First-principles data

DFT-r2SCAN run on Mo2VN3 (space group P63/mcm) finished: formation energy from the elements = -0.73 eV per atom
r2SCAN+rVV10 run on NiI2 (nickelous iodide) (space group Fd-3m) finished: formation energy from the elements = -0.34 eV per atom [measured: NiI2 (trigonal, R-3m): formation enthalpy = -90 kJ/mol (298 K)]
r2SCAN+rVV10 run on YAgLi2Br6 (space group C2) finished: formation energy from the elements = -1.62 eV per atom
DFT-r2SCAN run on PaRh3B (space group Pm-3m) finished: formation energy from the elements = -0.73 eV per atom
r2SCAN+rVV10 run on Li2AgBi (space group F-43m) finished: formation energy from the elements = -0.38 eV per atom
r2SCAN+rVV10 run on Li2(HF)2(HF2)2·H2O (space group C2) finished: formation energy from the elements = -1.94 eV per atom
r2SCAN+rVV10 run on La2GeI2 (space group R-3m) finished: formation energy from the elements = -1.49 eV per atom
DFT-r2SCAN run on BaB2C6 (space group P6/mmm) finished: formation energy from the elements = -0.25 eV per atom
r2SCAN+rVV10 run on In2ZnBr4 (space group P21) finished: formation energy from the elements = -0.85 eV per atom
DFT-r2SCAN run on CdCeF6 (space group P21/m), without spin polarization finished: formation energy from the elements = -3.43 eV per atom
r2SCAN+rVV10 run on KW3Se3 (space group P63/m) finished: formation energy from the elements = -0.60 eV per atom
r2SCAN+U run on VCrMn2O8 (space group Immm) finished: formation energy from the elements = -2.07 eV per atom
DFT-PBE run on NiAgF3 (space group Pnma) finished: formation energy from the elements = -1.40 eV per atom
r2SCAN+D4 run on HClO (hypochlorous acid) (space group P212121) finished: formation energy from the elements = -0.42 eV per atom
r2SCAN+rVV10 run on Zn4CsSb3 (space group P4/mmm) finished: formation energy from the elements = -0.23 eV per atom
DFT-r2SCAN run on Tl3AsO4 (thallous arsenate) (space group I-43m) finished: formation energy from the elements = -1.06 eV per atom